Task: estimate the r2SCAN result for a Ga atom (bonded to 5 O; 3.61 Å from the defect) at an O vacancy (charge +2; the missing O was bonded to 3 In; nearest metals In at 2.4 Å, In at 2.6 Å, In at 2.8 Å, In at 2.8 Å and Ga at 2.9 Å) in non-crystalline In-Ga oxide of metal composition In:Ga = 3:1 (remark: such values missed their lab check; a learned potential made the glass; the sign means little, as η is near 1).
Answer: quadrupole coupling C_Q of ⁷¹Ga 20.7 MHz and field-gradient asymmetry η 1

Task: estimate the LAK on r2SCAN geometries result for a Ga atom (with a share of the trapped electrons; neighbours O at 1.84, 1.91 and 2.28 Å; nearest metal Zn at 2.36 Å; 3.2 Å from the defect) at interstitial H (charge -1; as a hydroxyl; nearest metals Ga at 2.4 Å, Zn at 2.5 Å, Zn at 2.6 Å, Zn at 2.6 Å and Ga at 2.7 Å) in non-crystalline Ga-Zn oxide of metal composition Ga:Zn = 2:1 (remark: such values missed their lab check; a learned potential made the glass; metals trap two of the electrons; includes a lasting rearrangement of the glass).
Answer: quadrupole coupling C_Q of ⁷¹Ga 43.6 MHz and field-gradient asymmetry η 0.86

Q: What does HSE06 on r2SCAN geometries give for a Ga atom (bonded to 5 O; to 6 O without the defect; 2.92 Å from the defect) at interstitial H (charge -1; as a hydroxyl; nearest metals Ga at 2.3 Å, Ga at 2.3 Å, Ga at 2.4 Å, Ga at 2.5 Å and Ga at 2.9 Å) in amorphous Ga2O3 (remark: such values missed their lab check; a learned potential made the glass; metals trap two of the electrons; includes a lasting rearrangement of the glass)?
A: The quadrupole coupling C_Q of ⁷¹Ga is -6.9 MHz.

Task: estimate the HSE06 on r2SCAN geometries result for a Ga atom (bonded to 4 O at 1.81 to 1.97 Å) in amorphous Ga-Zn oxide (Ga:Zn = 1:1) (defect-free, quenched sample 8) (remark: such values missed their lab check; a learned potential made the glass).
Answer: quadrupole coupling C_Q of ⁷¹Ga -21.1 MHz

Q: What does LAK on r2SCAN geometries give for a Ga atom (bonded to 5 O; 3.41 Å from the defect) at interstitial H (charge -1; as H on metal; nearest metals Zn at 1.6 Å, Ga at 1.8 Å, Ga at 2.4 Å, Ga at 2.8 Å and Ga at 2.9 Å) in amorphous indium gallium zinc oxide with an atomic ratio of In:Ga:Zn = 1:4:1 (remark: such values missed their lab check; a learned potential made the glass; usually not the lowest form at this charge; includes a lasting rearrangement of the glass; the sign means little, as η is near 1)?
A: The quadrupole coupling C_Q of ⁷¹Ga is 10.3 MHz.

Q: What does r2SCAN give for a Ga atom (bonded to 5 O; 2.98 Å from the defect) at interstitial H (charge +1; as a hydroxyl; nearest metals Ga at 2.4 Å, Ga at 2.5 Å, In at 2.5 Å, Ga at 2.6 Å and In at 2.8 Å) in non-crystalline In-Ga oxide of metal composition In:Ga = 1:2 (remark: such values missed their lab check; a learned potential made the glass)?
A: The quadrupole coupling C_Q of ⁷¹Ga is 25.4 MHz and the field-gradient asymmetry η is 0.71.

Q: What does HSE06 on r2SCAN geometries give for a Ga atom (bonded to 4 O; 3.75 Å from the defect) at interstitial H (charge -1; as a hydroxyl; nearest metals Ga at 2.3 Å, Zn at 2.4 Å, Ga at 2.6 Å, Ga at 3.1 Å and Zn at 3.2 Å) in non-crystalline Ga-Zn oxide of metal composition Ga:Zn = 5:1 (remark: such values missed their lab check; a learned potential made the glass; metals trap two of the electrons)?
A: The quadrupole coupling C_Q of ⁷¹Ga is -18.1 MHz.

Q: What does r2SCAN give for a Ga atom (bonded to 4 O at 1.80 to 1.85 Å) in amorphous In-Ga-Zn oxide (In:Ga:Zn = 1:2:1) (defect-free, quenched sample 5) (remark: such values missed their lab check; a learned potential made the glass; the sign means little, as η is near 1)?
A: The quadrupole coupling C_Q of ⁷¹Ga is 6.5 MHz and the field-gradient asymmetry η is 0.91.

Q: What does r2SCAN give for a Ga atom (bonded to 4 O; 3.08 Å from the defect) at an O vacancy holding two H (charge 0; as two H on metals; the missing O was bonded to 2 In and 2 Zn; nearest metals In at 2.0 Å, Zn at 2.1 Å, Zn at 2.2 Å, In at 2.9 Å and Ga at 3.1 Å) in amorphous indium gallium zinc oxide with an atomic ratio of In:Ga:Zn = 1:1:4 (remark: such values missed their lab check; a learned potential made the glass)?
A: The quadrupole coupling C_Q of ⁷¹Ga is 20.1 MHz and the field-gradient asymmetry η is 0.26.

Q: What does r2SCAN give for a Ga atom (bonded to 4 O at 1.81 to 1.91 Å) in amorphous In-Ga oxide (In:Ga = 1:5) (defect-free, quenched sample 8) (remark: such values missed their lab check; a learned potential made the glass)?
A: The quadrupole coupling C_Q of ⁷¹Ga is -15.3 MHz and the field-gradient asymmetry η is 0.89.

Task: estimate the LAK on r2SCAN geometries result for a Ga atom (bonded to 5 O; 3.79 Å from the defect) at an O vacancy (charge 0; the missing O was bonded to 1 In and 2 Ga; nearest metals In at 1.5 Å, Ga at 1.9 Å, In at 3.2 Å, Ga at 3.2 Å and Ga at 3.4 Å) in non-crystalline In-Ga oxide of metal composition In:Ga = 2:1 (remark: such values missed their lab check; a learned potential made the glass; includes a lasting rearrangement of the glass).
Answer: quadrupole coupling C_Q of ⁷¹Ga 14.2 MHz

Q: What does r2SCAN give for a Ga atom (with a share of the trapped electrons; neighbours O at 1.86, 1.93 and 1.93 Å; nearest metal Ga at 2.45 Å; 2.62 Å from the defect) at interstitial H (charge -1; as a hydroxyl; nearest metals Zn at 2.5 Å, In at 2.6 Å, In at 2.6 Å, Ga at 2.6 Å and In at 2.9 Å) in amorphous indium gallium zinc oxide with an atomic ratio of In:Ga:Zn = 3:1:1 (remark: such values missed their lab check; a learned potential made the glass; metals trap two of the electrons, and in HSE06 such forms are almost never as stable as charge +1; includes a lasting rearrangement of the glass)?
A: The quadrupole coupling C_Q of ⁷¹Ga is -33.7 MHz and the field-gradient asymmetry η is 0.34.

Task: estimate the r2SCAN result for a Ga atom (bonded to 4 O; 3.10 Å from the defect) at interstitial H (charge +1; as a hydroxyl; nearest metals Zn at 2.4 Å, Zn at 2.6 Å, Zn at 3.1 Å, Ga at 3.1 Å and Zn at 3.1 Å) in amorphous Ga-Zn oxide (Ga:Zn = 1:5) (remark: such values missed their lab check; a learned potential made the glass).
Answer: quadrupole coupling C_Q of ⁷¹Ga 16.7 MHz and field-gradient asymmetry η 0.46

Task: estimate the HSE06 on r2SCAN geometries result for a Ga atom (bonded to 5 O; 3.93 Å from the defect) (the lower in coupling of 2 such) at an O vacancy holding one H (charge +1; as H on metal; the missing O was bonded to 2 Ga and 1 Zn; nearest metals Ga at 1.7 Å, Ga at 1.7 Å, Zn at 2.6 Å, Ga at 3.5 Å and Zn at 3.5 Å) in amorphous indium gallium zinc oxide with an atomic ratio of In:Ga:Zn = 2:3:1 (remark: such values missed their lab check; a learned potential made the glass; includes a lasting rearrangement of the glass).
Answer: quadrupole coupling C_Q of ⁷¹Ga -23.5 MHz

Q: What does HSE06 on r2SCAN geometries give for a Ga atom (with a share of the trapped electrons; neighbours O at 1.89, 1.90 and 1.91 Å; nearest metal In at 2.66 Å; 1.63 Å from the defect) at an O vacancy holding one H (charge -1; as H on metal; the missing O was bonded to 1 In, 1 Ga and 2 Zn; nearest metals In at 1.6 Å, Ga at 1.6 Å, Zn at 2.5 Å, Ga at 2.9 Å and Zn at 2.9 Å) in amorphous indium gallium zinc oxide with an atomic ratio of In:Ga:Zn = 1:1:2 (remark: such values missed their lab check; a learned potential made the glass; metals trap two of the electrons, and in HSE06 such forms are almost never as stable as charge +1)?
A: The quadrupole coupling C_Q of ⁷¹Ga is -14.3 MHz and the field-gradient asymmetry η is 0.70.

Q: What does r2SCAN give for a Ga atom (bonded to 4 O; 3.06 Å from the defect) at two interstitial H from a split H2 (charge 0; as one H on metal and a hydroxyl; the metals nearest to either H are In at 1.9 Å, In at 2.0 Å, In at 2.5 Å, In at 2.6 Å and In at 2.7 Å) in amorphous In-Ga-Zn oxide (In:Ga:Zn = 10:1:1) (remark: such values missed their lab check; a learned potential made the glass)?
A: The quadrupole coupling C_Q of ⁷¹Ga is 13.7 MHz and the field-gradient asymmetry η is 0.61.